First-principles data

GaN, missing gallium atom, M_tot = 2 μ_B at q = -1, M_tot = 1 μ_B at q = -2 by DD-r2SCAN (remark: such values missed their lab check) -> vertical emission energy for radiative electron capture at charge state -1 0.93 eV, optical ionization energy (vertical) for electron detrapping from charge -2 2.15 eV, vertical photoluminescence energy for hole capture at charge -2 1.54 eV, vertical hole photoionization energy of the defect in charge state -1 2.76 eV
monoclinic HfO2, substitutional tellurium impurity at the oxygen site, O site type: 4 × Hf at mean 2.20 Å, spin polarization 1 μB at q = +5 and 0 μB at q = +4, metastable minimum used for q = +4 by r²SCAN (remark: it has rearranged away from the named sites; one charge is never the lowest (negative U); an unsure charge correction; such energies were too low in their lab check) -> vertical emission energy for radiative electron capture at charge state +5 3.19 eV
alpha-quartz SiO2 in P3221, Re on Si's site, net spin 2 μB at charge +1 and 1 μB at charge 0 by DD-r2SCAN (remark: such values missed their lab check) -> vertical emission energy for radiative electron capture at charge state +1 3.54 eV, optical ionization energy (vertical) for electron detrapping from charge 0 6.55 eV, vertical photoluminescence energy for hole capture at charge 0 4.03 eV, vertical hole photoionization energy of the defect in charge state +1 7.04 eV
β-Si3N4 in P63/m, C on Si's site next to interstitial H, net spin 0 μB at charge +1 and 1 μB at charge 0 by HSE06 (remark: one charge is never the lowest (negative U); such energies were too low in their lab check) -> vertical emission energy for radiative electron capture at charge state +1 1.81 eV, optical ionization energy (vertical) for electron detrapping from charge 0 4.01 eV, vertical photoluminescence energy for hole capture at charge 0 1.76 eV, vertical hole photoionization energy of the defect in charge state +1 3.96 eV
4H-SiC in P6_3mc, #186, pair made of a carbon antisite on the silicon site and a hydrogen interstitial defect, at a hexagonal (h) Si lattice site, total spin moment 0 μB in the +1 charge state and 1 μB in the 0 charge state, a metastable rather than ground state in the +1 charge state by HISS (remark: such values missed their lab check) -> vertical emission energy for radiative electron capture at charge state +1 1.68 eV, optical ionization energy (vertical) for electron detrapping from charge 0 2.43 eV, vertical photoluminescence energy for hole capture at charge 0 1.25 eV, vertical hole photoionization energy of the defect in charge state +1 2.00 eV
ZrHfO4 in Pc, #7, missing oxygen atom, O site, 2 Hf + 2 Zr neighbours at a mean 2.19 Å, net moment 1 μB at charge -1 and 0 μB at charge -2 by HISS (remark: the host also self-traps holes; such values missed their lab check) -> vertical photoluminescence energy for hole capture at charge -2 5.21 eV
Si, pair made of sulfur on a lattice site and a hydrogen interstitial defect, M_tot = 0 μ_B at q = +1, M_tot = 1 μ_B at q = 0 by r²SCAN (remark: depends on the cell's size; such energies were too low in their lab check) -> vertical photoluminescence energy for hole capture at charge 0 0.73 eV, vertical hole photoionization energy of the defect in charge state +1 0.77 eV
wurtzite AlN in P63mc, Ru on Al's site, net spin 2 μB at charge -1 and 3 μB at charge -2 by HISS (remark: the spin is unsure; a lower electronic state was found; such values missed their lab check) -> vertical emission energy for radiative electron capture at charge state -1 0.76 eV, optical ionization energy (vertical) for electron detrapping from charge -2 2.96 eV, vertical photoluminescence energy for hole capture at charge -2 3.65 eV, vertical hole photoionization energy of the defect in charge state -1 5.86 eV
monoclinic ZrO2, substitutional molybdenum impurity at the zirconium site, M_tot = 2 μ_B at q = 0, M_tot = 3 μ_B at q = -1 by HISS (remark: such values missed their lab check) -> vertical emission energy for radiative electron capture at charge state 0 0.30 eV, optical ionization energy (vertical) for electron detrapping from charge -1 3.17 eV
α-Al2O3 in R-3c, interstitial Rh, net spin 0 μB at charge +3 and 1 μB at charge +2, in a metastable form at charge +3 by DD-r2SCAN (remark: such values missed their lab check) -> vertical emission energy for radiative electron capture at charge state +3 4.21 eV, optical ionization energy (vertical) for electron detrapping from charge +2 7.73 eV, vertical photoluminescence energy for hole capture at charge +2 2.42 eV, vertical hole photoionization energy of the defect in charge state +3 5.94 eV
A-La2O3, substitutional yttrium impurity at the lanthanum site, M_tot = 1 μ_B at q = +1, M_tot = 0 μ_B at q = 0 by HSE06 (remark: such energies were too low in their lab check) -> vertical emission energy for radiative electron capture at charge state +1 3.26 eV